gas-phase reaction Fe(chd)(CO)3 → Fe(chd)(CO)2 + CO, chd: 1,3-cyclohexadiene; ωB97M(2)//PBE0-D3(BJ) (remark: this method missed its lab check; a ground state's spin is unsure); bond dissociation enthalpy (BDE) at 298 K 234.5 kJ/mol
monoclinic HfO2(010) between W(110) electrodes, O atom (bonded to 2 Hf at 2.08 to 2.18 Å and 2 W at 2.18 to 2.22 Å; 1.7 Å into the monoclinic HfO2(010) from the electrode's outer plane) in a stack; r2SCAN ΔSCF (remark: atoms' shifts narrowly missed their lab check; one small model of the interface; the shift's zero is unsure by a few tenths of an eV); O 1s binding energy shift relative to the average in monoclinic HfO₂(010) at 3 to 5.5 Å from the metal 0.33 eV